Computed values

non-crystalline HfO2 carrying 6.7 OH per nm² of surface, Br atom (bonded to Hf; accepting an H bond from O; one of 3 alike) of intact adsorbed HfBr4, adsorbate coverage of 0.84 per nm²; r2SCAN ΔSCF on r2SCAN+rVV10 geometries (remark: its lab check passed, but had no case like this; one small patch, and a learned potential made the glass); Br 3d5/2 core-electron binding energy (CEBE) from the adsorbate-free substrate's vacuum level on a scale anchored to one measured line: 73.22 eV
Co native oxide surface model: wurtzite CoO(0001), 5.7 OH/nm², all bridging, reaction O-H* + Mo(NMe2)4 → O-Mo(NMe2)3* + HNMe2 (Mo(NMe2)4 = tetrakis(dimethylamido)molybdenum), cell footprint 1.40 nm², gas pressure set to 10 Pa; transition-state theory on r2SCAN+rVV10 (remark: this method missed its lab check on sticking probabilities; a spin crossing wasn't calculated); log10 of the rate constant of the reverse reaction in s⁻¹ at 250 °C: 5.8; log10 of the reaction probability at 250 °C: 0.0
CH2NH on Al/Ir-terminated IrAl(110); rev-vdW-DF2 (remark: this method missed its lab check); E_ad (negative = bound): -1.67 eV; formation energy w.r.t. CH4(g) + NH3(g) + H2(g): 0.74 eV
oxidative addition reaction RhCl(CO) + H2 → RhH2Cl(CO) in the gas phase; ωB97M-V//ωB97X-D3(BJ) (remark: spin-contaminated); Eckart tunneling coefficient of the highest-lying TS along the singlet reaction path at 100 °C: 1; Eckart tunneling coefficient of the highest-lying TS along the singlet reaction path at 200 °C: 1; Eckart tunneling coefficient of the highest-lying TS along the singlet reaction path at 300 °C: 1; Eckart tunneling coefficient of the highest-lying TS along the singlet reaction path at 400 °C: 1
4H-SiC (P63mc) with Sb on 2.08% of the C sites (1.0×10²¹ cm⁻³), periodic array of neutral dopants, site beside 4 Si (hexagonal), at the undoped r2SCAN lattice, site symmetry 3m, no spin-orbit coupling; TASK on r2SCAN geometries (remark: not checked against measurements; another form is close in energy, and other methods may prefer it); rigid-band Fermi level above the CBM of the pristine host at the same electron density: 0.380 eV; DOS at the Fermi level in the rigid-band approximation (undoped host, same electron density): 6.1e+21 per eV per cm³
amorphous InGaZnO4 generated with a cooling rate of 3 K/ps, Ga atom (bonded to 4 O; 3.33 Å from the defect) at an O vacancy holding two H (charge +2; as one H on metal and a hydroxyl; the missing O was bonded to 2 In and 1 Ga; nearest metals Ga at 1.9 Å, In at 2.0 Å, In at 2.3 Å, Ga at 3.3 Å and Zn at 3.6 Å); r²SCAN (remark: such values missed their lab check; a learned potential made the glass); ⁷¹Ga quadrupole coupling C_Q (eQV_zz/h): -13.6 MHz; η_Q: 0.44
Au [Fm-3m], free-standing 1.32 nm diameter [100] nanowire, 32 atoms per repeat, 300 K, current along the wire; r²SCAN (remark: not checked against measurements); G_ball: 13.7 G₀; area-specific ballistic conductance G_bal/A: 0.778 ×10¹⁵ S/m²; Sharvin conductance per unit area relative to the bulk value: 0.897; (σ/τ)/(σ/τ)_bulk at equal constant τ: 0.698
bare MgO(100), etch step *OH + *OH → *O + H2O(g) (H2O forming from OH and a neighbouring OH; once the site has reacted with 2 HBr), 1.41 nm² cell; RPBE//r2SCAN+rVV10 (remark: not checked against measurements; a higher saddle may lie on the way; the initial surface may have a lower form; the saddle covers only a later part of the step; the saddle covers only part of the step); backward barrier from the surface-bound products: 0.87 eV
bare, unpassivated (0001) surface of the α polymorph of Al2O3, C atom (in C9H24HfN3; bonded to 2 H, N and C; C-N 1.49 Å, C-C 1.52 Å; one of 2 alike) of the adsorbed product of the step Hf(NEtMe)4 → Hf(NEtMe)3* + NEtMe*, adsorbate coverage of 0.73 per nm²; r2SCAN ΔSCF on r2SCAN+rVV10 geometries (remark: its lab check passed, but had no case like this; the product may have lower forms); C 1s core-electron binding energy (CEBE) from the adsorbate-free substrate's vacuum level on a scale anchored to one measured line: 290.75 eV
gas-phase dissociation CF3C≡CH → CF3 + C2H, parent molecule: 3,3,3-trifluoropropyne; B2GP-PLYP-D3(BJ)//ωB97X-D3(BJ) (remark: not checked against measurements); bond dissociation energy D_0: 5.39 eV
O⁺ fragment ion production via e⁻ + ScOBr → ScBr + O⁺ + 2e⁻ in the gas phase; r2SCAN-D4//ωB97X-D3(BJ) (remark: not checked against measurements; a ground state's spin is unsure); reaction threshold energy from thermochemistry at 0 K: 20.92 eV
B–Zr pair (neutral atoms, isolated), lowest electronic state found, head-on collision, vs. center-of-mass energy; scalar-relativistic MP2 (remark: not checked against measurements); r_min(E = 1000 eV): 0.3759 Å; r_min(E = 3000 eV): 0.2303 Å